An interstitial nitrogen atom next to a substitutional antimony dopant (N_{i}–Sb_{Si}) in diamond cubic elemental silicon (Fd-3m, No. 227) (charge +1, spin 1/2, about Cs symmetry, nucleus: Sb with 4 Si at 2.57 to 2.67 Å, part of the defect, 3.32 Å from the atom with the most spin) was studied in HSE (remark: sensitive to the k-mesh; the isotropic part lacks core polarization), where its principal component of the ¹²¹Sb hyperfine A tensor with the lowest absolute value equals 669 MHz, its principal component of the ¹²¹Sb hyperfine A tensor with the middle absolute value equals 747 MHz and its ¹²¹Sb A-tensor eigenvalue with the largest absolute value equals 789 MHz.